DFT results

Compound & System & Theory & Remark & Result \\
\hline
reduced-density amorphous InGaZnO$_{4}$ (ρ = 5.24 g cm⁻³) & O atom (bonded to 1 Ga and 2 Zn; 2.39 Å from the defect) at interstitial H (charge +1; as a hydroxyl; nearest metals In at 2.6 Å, Zn at 2.7 Å, Zn at 2.7 Å, Zn at 2.7 Å and Ga at 3.3 Å) & DFT (r2SCAN) & such values missed their lab check; a learned potential made the glass & ¹⁷O NMR quadrupolar coupling parameter C_Q 5.23 MHz; quadrupole asymmetry parameter η 0.09 \\
amorphous oxide with a metal composition of In:Ga:Zn = 5:1:3 & O atom (bonded to 3 In and 1 Zn; 3.20 Å from the defect) at an O vacancy holding two H (charge 0; as two H on metals; the missing O was bonded to 3 In and 1 Zn; nearest metals In at 1.9 Å, In at 2.5 Å, In at 2.5 Å, Zn at 2.6 Å and In at 3.6 Å) & HSE06 on r²SCAN geometries & such values missed their lab check; a learned potential made the glass & ¹⁷O NMR quadrupolar coupling parameter C_Q 3.05 MHz \\
amorphous oxide with a metal composition of In:Ga:Zn = 1:4:1 & O atom (bonded to 3 Ga at 1.87 to 1.92 Å), defect-free, quenched sample 1 & LAK on r²SCAN geometries & such values missed their lab check; a learned potential made the glass & ¹⁷O NMR quadrupolar coupling parameter C_Q 4.35 MHz \\
amorphous In-Ga-Zn oxide (In:Ga:Zn = 2:2:1) & O atom (bonded to 2 In, 1 Ga and 1 Zn; 3.03 Å from the defect) at interstitial H (charge +1; as a hydroxyl; nearest metals Ga at 2.3 Å, Ga at 2.5 Å, Ga at 2.6 Å, In at 2.7 Å and In at 3.5 Å) & HSE06 on r²SCAN geometries & such values missed their lab check; a learned potential made the glass; includes a lasting rearrangement of the glass & ¹⁷O NMR quadrupolar coupling parameter C_Q -3.40 MHz \\
amorphous oxide with a metal composition of In:Ga:Zn = 4:1:1 & O atom (bonded to 1 In and 2 Ga; 3.39 Å from the defect) at interstitial H (charge +1; as a hydroxyl; nearest metals Ga at 2.4 Å, In at 2.7 Å, In at 2.7 Å, Ga at 2.9 Å and Ga at 3.1 Å) & LAK on r²SCAN geometries & such values missed their lab check; a learned potential made the glass & ¹⁷O NMR quadrupolar coupling parameter C_Q 4.17 MHz \\
amorphous oxide with a metal composition of In:Ga:Zn = 3:1:1 & O atom (bonded to 1 In, 1 Ga and 2 Zn; 2.99 Å from the defect) at an O vacancy holding one H (charge -1; as H on metal; the missing O was bonded to 2 In and 1 Zn; nearest metals In at 1.6 Å, In at 2.1 Å, In at 2.2 Å, Zn at 2.6 Å and Zn at 3.1 Å) & DFT (r2SCAN) & such values missed their lab check; a learned potential made the glass; it may ionize in a larger cell; metals trap two of the electrons, and in HSE06 such forms are almost never as stable as charge +1 & ¹⁷O NMR quadrupolar coupling parameter C_Q 1.62 MHz; quadrupole asymmetry parameter η 0.38 \\
amorphous oxide with a metal composition of In:Ga:Zn = 1:1:2 & O atom (bonded to 1 In and 2 Zn; 2.93 Å from the defect) at interstitial H (charge -1; as H on metal; nearest metals Zn at 1.7 Å, Zn at 1.7 Å, Zn at 2.7 Å, In at 2.9 Å and Zn at 3.0 Å) & DFT (r2SCAN) & such values missed their lab check; a learned potential made the glass; usually not the lowest form at this charge & ¹⁷O NMR quadrupolar coupling parameter C_Q 5.77 MHz; quadrupole asymmetry parameter η 0.44 \\
amorphous In-Ga-O with In:Ga = 3:1 & O atom (bonded to 3 In and 1 Ga; 2.97 Å from the defect) at interstitial H (charge -1; as a hydroxyl; nearest metals Ga at 2.4 Å, Ga at 2.5 Å, In at 2.7 Å, Ga at 2.8 Å and In at 3.0 Å) & DFT (r2SCAN) & such values missed their lab check; a learned potential made the glass; it may ionize in a larger cell; metals trap two of the electrons, and in HSE06 such forms are almost never as stable as charge +1; includes a lasting rearrangement of the glass & ¹⁷O NMR quadrupolar coupling parameter C_Q -2.72 MHz; quadrupole asymmetry parameter η 0.79 \\